Computed values

We ran LAK on r2SCAN geometries on a hydroxyl's O at an O vacancy holding two H (charge +2) in amorphous 1:1:4 indium-gallium-zinc oxide (remark: such values missed their lab check; a learned potential made the glass; some sites aren't minima in HSE06) and found that its average absolute ¹⁷O quadrupole coupling constant C_Q for 6 sites is 5.87 MHz, its lowest absolute value of C_Q(¹⁷O) across 6 sites is 4.75 MHz, its greatest magnitude of C_Q = e²qQ/h for ¹⁷O among 6 sites is 6.84 MHz and its standard deviation (1σ) of the magnitude of the ¹⁷O quadrupolar coupling constant C_Q over 6 sites is 0.68 MHz. When a hydroxyl's O at an O vacancy holding two H (charge +2) in amorphous 5:1:6 indium-gallium-zinc oxide is calculated with HSE06 on r2SCAN geometries (remark: such values missed their lab check; a learned potential made the glass; some sites include a lasting rearrangement of the glass), the average absolute ¹⁷O quadrupole coupling constant C_Q for 7 sites is 4.44 MHz, the lowest absolute value of C_Q(¹⁷O) across 7 sites is 2.72 MHz, the greatest magnitude of C_Q = e²qQ/h for ¹⁷O among 7 sites is 6.26 MHz and the standard deviation (1σ) of the magnitude of the ¹⁷O quadrupolar coupling constant C_Q over 7 sites is 1.39 MHz. We ran LAK on r2SCAN geometries on the O atom (of those within 4 Å) whose 1s level changes most at an O vacancy holding one H (charge -1; with two electrons trapped on metals) in amorphous In-Zn oxide (In:Zn = 1:5) (remark: such values missed their lab check; a learned potential made the glass; most sites may ionize in a larger cell; some sites include a lasting rearrangement of the glass; most sites are probably less stable than at charge +1) and found that its mean ¹⁷O abs(C_Q), 6 sites bonded to 4 Zn is 2.59 MHz. We ran HSE06 on r2SCAN geometries on the O atom (of those within 4 Å) whose 1s level changes most at an O vacancy holding one H (charge +1) in amorphous gallium zinc oxide with an atomic Ga:Zn ratio of 5:1 (remark: such values missed their lab check; a learned potential made the glass; some sites include a lasting rearrangement of the glass) and found that its average absolute ¹⁷O quadrupole coupling constant C_Q for 24 sites is 5.24 MHz, its lowest absolute value of C_Q(¹⁷O) across 24 sites is 3.00 MHz, its greatest magnitude of C_Q = e²qQ/h for ¹⁷O among 24 sites is 6.96 MHz, its standard deviation (1σ) of the magnitude of the ¹⁷O quadrupolar coupling constant C_Q over 24 sites is 0.94 MHz, its absolute value of C_Q(¹⁷O), averaged over the 9 sites with 2 Ga + 1 Zn coordination is 5.24 MHz and its mean ¹⁷O abs(C_Q), 12 sites bonded to 3 Ga is 5.48 MHz.